Computed values

According to r2SCAN + spin-orbit coupling, holes in CuAlSeS (Cc) has a highest power factor over relaxation time (300 K) of 8.4 ×10¹⁰ W/(m K² s), a highest power factor over relaxation time (600 K) of 28 ×10¹⁰ W/(m K² s) and a highest power factor over relaxation time (900 K) of 44 ×10¹⁰ W/(m K² s).

At the r2SCAN + spin-orbit coupling level, electrons in AgCu2SbS4 (I-42m) (remark: The undoped crystal's own electrons and holes change the coefficient by 10 μV/K or more up to 10¹⁸ per cm³ at 300 K, up to 10¹⁹ at 600 K and up to 10²⁰ at 900 K, and the second set's often at heavier doping and lower temperature too. Those values hang on the gap, and on giving electrons and holes the same relaxation time. r2SCAN usually makes a gap too narrow. HSE06 gives these bands a gap of 0.72 eV) shows a Seebeck coefficient at 300 K (doping 1e+18 per cm³) of -79 μV/K, a Seebeck coefficient at 300 K (doping 1e+19 per cm³) of -68 μV/K and a Seebeck coefficient at 300 K (doping 1e+20 per cm³) of -75 μV/K.